Simulation summary

With SCAN, we obtain for InAlO3 [I4/mcm] a mean electron effective mass of 0.25 m_e.
Calculations on BaCaTi2O6 [P4/mmm] (+1.2% biaxial strain in the (110) plane) with PET-OMat-S (machine-learned potential) yield a volume of 12.6 Å³/atom.
Calculations on MgZn2O3 [Imm2] with SevenNet-l3i5 (machine-learned potential) yield an energy relative to the Cm structure of 0.23 meV/atom.
With MACE-MPA-0 (machine-learned potential), we obtain for InGaN2 [P3m1] a volume of 13.9 Å³/atom.
With GGA-PBEsol, we obtain for HfTiZr2O8 [P-42m] (-2% uniaxial strain along [001]) a volume of 10.6 Å³/atom.
With GGA-PBE, we obtain for La2PbTiO6 [R-3] (+3.6% biaxial strain in the (0001) plane, other dimensions held) a calculated smallest direct gap of 2.193 eV.
With LDA, we obtain for GeBiSb3S7 [P3m1] a mean electron effective mass of 0.20 m_e.
With LDA, we obtain for spinel Mg2VO4 (+1.2% shear strain between [001] and [110]) (remark: doubtful) a density of states within about 0.4 eV of the Fermi level of 0.378 states/eV per atom and a spin polarisation near the Fermi level of 97.14 %.